Computed values

| crystal | space group | system | functional | electron affinity [eV] |
|---|---|---|---|---|
| MgSr2BaSi2O8 | P-3m1, trigonal | (10-10) surface plane, a half layer of BaMg termination above 2 O and SrSiO2, from the bulk band edges | DFT (r2SCAN) | -1.43 |
| manganese aluminate spinel | - | (100) surface plane, a half layer of Mn termination above 2 O, from the bulk band edges | r²SCAN+U | 1.66 |
| β-lithium orthotantalate | - | (110) surface plane, Li2O2 termination above Li, from the bulk band edges | DFT (r2SCAN) | 1.05 |
| Cs3Nb2Cl9 | P63/mmc | (10-11) surface, ending in Cl over Cs, from the bulk band edges | r²SCAN+rVV10 | 3.47 |
| delafossite silver indium oxide | - | (11-20) surface plane, AgInO2 termination above AgInO2, from the bulk band edges | hybrid DFT (HSE06) | 4.09 |
| CrNaF6 | Pnma, orthorhombic | (101) surface plane, 2 F (out of 3 F) termination above F, F (out of 3 F) and Cr, from the bulk band edges | r²SCAN+U | 8.23 |
| Zr2Sb2S7 | Imm2 | (010) surface, ending in S over Sb and 2 S, from the bulk band edges | r²SCAN+rVV10 | 5.01 |
| RbMnF4·H2O | C2/c | (10-1) surface, ending in H over HO, from the bulk band edges | r²SCAN+U | 4.33 |